Computed values

crystal, system, functional, remark, ⁹¹Zr anisotropic hyperfine coupling constant b (A∥ = a + 2b) [MHz]
monoclinic zirconium oxide, "Si_Zr–Si_Zr complex, charge -1, spin 1/2, about C1 symmetry, nucleus: Zr with 7 O at 2.02 to 2.29 Å, 3.26 Å from the atom with the most spin", DD-PBE0 on HSE06 geometries, "hardly checked against measurements for such a metal; this charge is never the stable one; the orbital term is left out, and may be large; the isotropic part lacks core polarization", -3.52